compound	symmetry	system	method	density of states within about 0.4 eV of the Fermi energy [states/eV per atom]
rhombohedral yttrium oxide Y3O	R-3c	F on the O site, 1 in 8	r²SCAN	1.008